{"formula": "C3Hf2N5Zr6", "sg": "C2, No. 5", "xc": "PBE", "mean N–neighbor distance (6 nearest neighbors) [Å]": 2.321, "mean C–neighbor distance (6 nearest neighbors) [Å]": 2.300}
{"formula": "Hf5CP3N", "sg": "Cm", "xc": "r2SCAN", "mean N–neighbor distance (6 nearest neighbors) [Å]": 2.461, "mean P–neighbor distance (6 nearest neighbors) [Å]": 2.592}